| Compound | Case | Theory | Remark | Relaxation energy (charge 0, from the geometry of charge -1) [eV] |
|---|---|---|---|---|
| 4H-silicon carbide | pair made of a vanadium-on-Si substitution and interstitial H, hexagonal Si site, spin moment 2 μB in charge state 0 and 1 μB in charge state -1, metastable in charge state 0 | DFT (r2SCAN) | a lower electronic state was found; such values missed their lab check | 1.34 |